{"formula": "cubic perovskite CuKF3", "case": "neutral F monovacancy, 40-atom cell", "xc": "rMS-RPBEl", "DOS within ~0.4 eV of EF [states/eV per atom]": 0.327}